Calculated properties

| crystal | symmetry | system | theory | remark | mean electron mass [electron masses] |
|---|---|---|---|---|---|
| trigonal Ag2BrCl2Li | P3m1 | under biaxial strain of +3% in the (0001) plane, other dimensions fixed | GGA-PBEsol | - | 0.29 |
| InAl3O6 | Cm | -2.25% biaxial strain in the (100) plane, other dimensions held | WC | - | 0.36 |
| Li2GaAlO4 | C2221 | -1% biaxial strain in the (001) plane | GGA-PBE | - | 0.45 |
| monoclinic Li4N4NbSc | P2/m | -3% uniaxial strain parallel to [100] | GGA-PBE | - | 0.62 |
| orthorhombic Ba2InSe5Y | Cmc21 | - | DFT-LDA | - | 0.20 |
| rhombohedral zirconium nitride chloride | R-3m | (0001) biaxial strain, ε = -3% | rev-vdW-DF2 | - | 0.78 |
| cubic PbHfO3 | Pm-3m | - | WC | - | 0.26 |
| trigonal ordered Hf0.75Zr0.25SSe | P3m1 | - | r²SCAN | - | 0.54 |
| rhombohedral AlIn2O6Y | R3 | at the lattice parameters of ScIn2AlO6 | r²SCAN | - | 0.35 |
| cubic molybdenum hexafluoride | - | - | rev-vdW-DF2 | doubtful | 8.30 |
| tetragonal ordered Ba0.5Sr0.5HfO3 | P4/mmm | - | GGA-PBEsol | - | 0.46 |
| rhombohedral ordered Hg0.5Mg0.5Se0.5Te0.5 | R3m | - | PBE+D3(BJ) | doubtful: the gap is so narrow that the bands may be inverted | 0.04 |